Simulation summary

Task: estimate the r2SCAN meta-GGA result for the (100) surface of Na(H3PO4)(H2PO4) [P21/c] (ending in H over H and O and, on the other side, ending in Na over O).
Answer: mean surface excess energy per unit area 0.27 J/m^2, occupied surface-state energy referenced to the valence band top 0.48 eV and average of the principal surface stresses (mean of both faces, tension positive) 0.1 N/m

Task: estimate the r²SCAN+rVV10 result for the (101) surface of ZnBeTe2 [I-42d] (ending in half a plane of Te over Zn).
Answer: mean surface excess energy per unit area 0.78 J/m^2, occupied surface-state energy referenced to the valence band top 0.60 eV, unoccupied surface-state position below the conduction band edge 0.33 eV and average of the principal surface stresses (mean of both faces, tension positive) 0.2 N/m

Q: What does r2SCAN meta-GGA give for the YNi6Si4(10-10) surface [P-6m2] (outermost layer 2 Ni, subsurface Si and, on the other side, outermost layer Y, subsurface Ni)?
A: The mean surface excess energy per unit area is 2.10 J/m^2 and the average of the principal surface stresses (mean of both faces, tension positive) is 0.2 N/m.

Task: estimate the r2SCAN meta-GGA result for the Ti2AlC(0001) surface [R3m] (outermost layer Al, subsurface Ti and, on the other side, outermost layer Ti, subsurface C).
Answer: mean surface excess energy per unit area 2.08 J/m^2 and average of the principal surface stresses (mean of both faces, tension positive) 1.7 N/m

Task: estimate the r2SCAN meta-GGA result for the (111) surface of Cu6MgO8 [Fm-3m] (ending in O over 3 Cu and, on the other side, ending in 3 O over Cu3Mg).
Answer: mean surface excess energy per unit area 0.79 J/m^2 and average of the principal surface stresses (mean of both faces, tension positive) 2.0 N/m

Q: What does r2SCAN meta-GGA give for the V3S(101) surface [I-42m] (outermost layer 2 S, subsurface V and, on the other side, outermost layer V, subsurface V and V)?
A: The mean surface excess energy per unit area is 2.06 J/m^2 and the average of the principal surface stresses (mean of both faces, tension positive) is 3.1 N/m.

Q: What does r2SCAN meta-GGA give for the C15b ZrNi5(110) surface (outermost layer 2 Ni, subsurface ZrNi3 and, on the other side, outermost layer ZrNi3, subsurface 2 Ni)?
A: The mean surface excess energy per unit area is 2.38 J/m^2 and the average of the principal surface stresses (mean of both faces, tension positive) is 2.1 N/m.

Task: estimate the r2SCAN meta-GGA result for the (111) surface of CaPd3O4 [Pm-3n] (ending in Pd3O4 over Ca and, on the other side, ending in Ca over Pd3O4).
Answer: mean surface excess energy per unit area 1.59 J/m^2 and average of the principal surface stresses (mean of both faces, tension positive) 1.1 N/m

Task: estimate the r2SCAN meta-GGA result for the Sr3CrTi2O9(0001) surface [P-3m1] (outermost layer O (out of SrO3), subsurface Ti, SrO3 and Ti and, on the other side, outermost layer SrO2 (out of SrO3), subsurface Cr).
Answer: mean surface excess energy per unit area 1.51 J/m^2 and average of the principal surface stresses (mean of both faces, tension positive) -1.8 N/m

Q: What does r2SCAN meta-GGA give for the Ti4VRh3(001) surface [I4/mmm] (outermost layer 2 Ti, subsurface VRh and, on the other side, outermost layer 2 Rh, subsurface 2 Ti)?
A: The mean surface excess energy per unit area is 2.47 J/m^2 and the average of the principal surface stresses (mean of both faces, tension positive) is 0.7 N/m.

Q: What does r²SCAN+rVV10 give for the ordered Mg0.25Cd0.75Se(110) surface [P-43m] (outermost layer MgCdSe2, subsurface Cd2Se2 and, on the other side, outermost layer Cd2Se2, subsurface MgCdSe2)?
A: The mean surface excess energy per unit area is 0.52 J/m^2 and the average of the principal surface stresses (mean of both faces, tension positive) is 0.2 N/m.

Q: What does r2SCAN meta-GGA give for the Zr5AlSn2(110) surface [I4/mcm] (outermost layer Zr2Sn2, subsurface 2 Zr and, on the other side, outermost layer 2 Zr, subsurface Sn)?
A: The mean surface excess energy per unit area is 1.59 J/m^2 and the average of the principal surface stresses (mean of both faces, tension positive) is 1.7 N/m.

Q: What does r2SCAN meta-GGA give for the Sr3CuFe2O8(010) surface [Pmmm] (outermost layer CuFe2O5, subsurface Sr3O3 and, on the other side, outermost layer Sr3O3, subsurface CuFe2O5)?
A: The mean surface excess energy per unit area is 1.13 J/m^2 and the average of the principal surface stresses (mean of both faces, tension positive) is 2.5 N/m.

Q: What does r2SCAN meta-GGA give for the NdCu4Al8(101) surface [I4/mmm] (outermost layer half a layer of Al, subsurface Al and Cu2Al2 and, on the other side, outermost layer half a layer of Al, subsurface NdCu2Al2)?
A: The mean surface excess energy per unit area is 1.27 J/m^2 and the average of the principal surface stresses (mean of both faces, tension positive) is 1.7 N/m.

Task: estimate the r2SCAN meta-GGA result for the Sr2Pt2Cd(011) surface [Immm] (outermost layer Cd, subsurface Pt and, on the other side, outermost layer Pt, subsurface Sr).
Answer: mean surface excess energy per unit area 0.79 J/m^2 and average of the principal surface stresses (mean of both faces, tension positive) 0.5 N/m

Task: estimate the r2SCAN meta-GGA result for the BaAlGe(0001) surface [P-6m2] (outermost layer Ba, subsurface AlGe and, on the other side, outermost layer AlGe, subsurface Ba).
Answer: mean surface excess energy per unit area 0.81 J/m^2 and average of the principal surface stresses (mean of both faces, tension positive) 0.8 N/m

Q: What does r²SCAN+rVV10 give for the Ag2InGaTe2Se2(110) surface [C2] (outermost layer Se, subsurface In and, on the other side, outermost layer Ag, subsurface Te)?
A: The mean surface excess energy per unit area is 0.41 J/m^2 and the average of the principal surface stresses (mean of both faces, tension positive) is 0.2 N/m.

Q: What does r2SCAN meta-GGA give for the BeZnSi2As4(001) surface [I-4] (outermost layer half a layer of As, subsurface ZnSi and, on the other side, outermost layer half a layer of As, subsurface BeSi)?
A: The mean surface excess energy per unit area is 1.13 J/m^2, the unoccupied surface-state position below the conduction band edge is 0.80 eV and the average of the principal surface stresses (mean of both faces, tension positive) is 1.2 N/m.

Task: estimate the r2SCAN meta-GGA result for the Mg2Si2As3P(110) surface [C2] (outermost layer half a layer of As, subsurface Mg).
Answer: mean surface excess energy per unit area 0.92 J/m^2 and average of the principal surface stresses (mean of both faces, tension positive) 2.4 N/m

Task: estimate the r2SCAN meta-GGA result for the (001) surface of CaP4 [P21/c] (ending in Ca over P and, on the other side, ending in P over P and P).
Answer: mean surface excess energy per unit area 0.78 J/m^2 and average of the principal surface stresses (mean of both faces, tension positive) -0.7 N/m

Q: What does r2SCAN meta-GGA give for the (001) surface of MoPt2Si3 [Pmc21] (ending in Si over MoPt2 and, on the other side, ending in 2 Si over MoPt2)?
A: The mean surface excess energy per unit area is 2.23 J/m^2 and the average of the principal surface stresses (mean of both faces, tension positive) is 1.9 N/m.

Q: What does r2SCAN meta-GGA give for the ZrRhSn(0001) surface [P-62c] (outermost layer Zr3Rh, subsurface Rh and, on the other side, outermost layer Rh, subsurface 3 Sn)?
A: The mean surface excess energy per unit area is 1.88 J/m^2 and the average of the principal surface stresses (mean of both faces, tension positive) is 1.3 N/m.

Q: What does r2SCAN meta-GGA give for the Sc2MgGa2(100) surface [P4/mbm] (outermost layer Mg, subsurface Ga and, on the other side, outermost layer Ga, subsurface Sc)?
A: The mean surface excess energy per unit area is 1.44 J/m^2 and the average of the principal surface stresses (mean of both faces, tension positive) is 1.2 N/m.

Q: What does r2SCAN meta-GGA give for the ZrPd5(110) surface [Cmmm] (outermost layer Pd, subsurface Pd, Pd and Zr and, on the other side, outermost layer Pd, subsurface Pd and Zr)?
A: The mean surface excess energy per unit area is 1.96 J/m^2 and the average of the principal surface stresses (mean of both faces, tension positive) is 1.7 N/m.

Task: estimate the r2SCAN meta-GGA result for the La6Ti3S14(01-11) surface [P3] (outermost layer half a layer of LaS, subsurface LaS and S and, on the other side, outermost layer half a layer of LaS, subsurface La).
Answer: mean surface excess energy per unit area 0.62 J/m^2, occupied surface-state energy referenced to the valence band top 0.24 eV and average of the principal surface stresses (mean of both faces, tension positive) 0.2 N/m

Task: estimate the r2SCAN meta-GGA result for the Cu3Au-type MnNi3(100) surface (outermost layer MnNi, subsurface 2 Ni and, on the other side, outermost layer 2 Ni, subsurface MnNi).
Answer: mean surface excess energy per unit area 2.48 J/m^2 and average of the principal surface stresses (mean of both faces, tension positive) 1.5 N/m

Q: What does r2SCAN meta-GGA give for the Ti3RuO8(011) surface [Immm] (outermost layer 2 O, subsurface 2 Ti and, on the other side, outermost layer 2 O, subsurface TiRu)?
A: The mean surface excess energy per unit area is 1.15 J/m^2 and the average of the principal surface stresses (mean of both faces, tension positive) is 0.1 N/m.

Q: What does r2SCAN meta-GGA give for the (110) surface of PrMn4Al8 [I4/mmm] (ending in 2 Al over 2 Al and 2 Mn and, on the other side, ending in PrMn2 over 2 Al)?
A: The mean surface excess energy per unit area is 1.59 J/m^2 and the average of the principal surface stresses (mean of both faces, tension positive) is 0.7 N/m.

Q: What does r2SCAN meta-GGA give for the PuIr2Si2(001) surface [P4/nmm] (outermost layer Pu, subsurface Ir and, on the other side, outermost layer Si, subsurface 2 Ir)?
A: The mean surface excess energy per unit area is 1.70 J/m^2 and the average of the principal surface stresses (mean of both faces, tension positive) is 1.2 N/m.

Q: What does r2SCAN meta-GGA give for the (001) surface of LaIr2GaSi [P4/nmm] (ending in half a plane of La over Si and, on the other side, ending in half a plane of La over Ir)?
A: The mean surface excess energy per unit area is 1.73 J/m^2 and the average of the principal surface stresses (mean of both faces, tension positive) is 1.8 N/m.

Task: estimate the r2SCAN meta-GGA result for the Nb6Sn5(013) surface [Immm] (outermost layer Nb, subsurface Nb2Sn6 and, on the other side, outermost layer 2 Sn, subsurface Nb).
Answer: mean surface excess energy per unit area 1.48 J/m^2 and average of the principal surface stresses (mean of both faces, tension positive) 2.0 N/m

Task: estimate the r2SCAN meta-GGA result for the cubic Zr2C(110) surface (outermost layer Zr, subsurface C and, on the other side, outermost layer Zr2C, subsurface Zr).
Answer: mean surface excess energy per unit area 2.62 J/m^2 and average of the principal surface stresses (mean of both faces, tension positive) 1.5 N/m